Computed values

compound  symmetry  method  magnetization M [μB/atom]
tetragonal Rb₂LiCl₃  #129  r2SCAN+rVV10  0.00